Calculations on sphalerite-structure Al$_{0.75}$Sc$_{0.25}$N:(Zn,Zr) with 4.17 at.% Zn and 4.17 at.% Zr relative to all cations (relaxed lattice parameters and positions (zero stress), one Al$_{32}$Sc$_{12}$Zr$_{2}$Zn$_{2}$N$_{48}$ SQS, no configurational averaging) with DFT-LDA (remark: not checked against measurements) yield a lattice parameter a of 4.489 Å.